Simulation summary

Crystal	Space group	Theory	Result
Li₂LaCeSe₄	P2/m	r2SCAN+rVV10	Ce magnetic moment 1.01 Bohr magnetons
LaIr₃P₂	C2/m	DFT (r2SCAN)	Fermi-level density of states g(E_F) in the presence of SOC 0.23 per eV per atom; cohesive energy per atom with spin-orbit coupling (SOC) 5.88 eV/atom